DFT results

A tungsten substitutional on tin in rutile tin dioxide (charge +1, spin 1/2, about D2h symmetry, nucleus: Sn with 6 O at 2.06 to 2.11 Å, 3.73 Å from the atom with the most spin, mean of 4 alike) was studied in r2SCAN on HSE06 geometries (remark: sensitive to the k-mesh; the isotropic part lacks core polarization), where its a_iso(¹¹⁹Sn) equals -259 MHz and its axial component b of the tin-119 hyperfine tensor (A∥ = A_iso + 2b) equals -5.31 MHz.